Calculated properties

B2K2O6Zr [No. 166], antisite potassium on the zirconium sublattice by r2SCAN with HSE06 band edges (remark: further charges may be stable) → transition level above valence band (-2/-3) 2.34 eV, transition level below conduction band (-2/-3) 2.96 eV